Formula & Space group & System & Method & Result \\
\hline
ZnBe3Se4 & P-4m2 & - & r2SCAN+rVV10 & shear modulus G 48 GPa; Young's modulus E 119 GPa \\
Ag3TaTe4 & P-43m & temperature: 300 & r2SCAN+rVV10 & lattice contribution to the c-axis thermal conductivity at room temperature from Boltzmann transport theory at the r2SCAN level 2.20 W/(m K) \\
Re5RuB12 & P-62m & - & DFT (r2SCAN) & atomic volume 9.0 Å³/atom \\
MgVO2 & P4/mmm & - & r2SCAN+U & net magnetization 0.00 μB per atom \\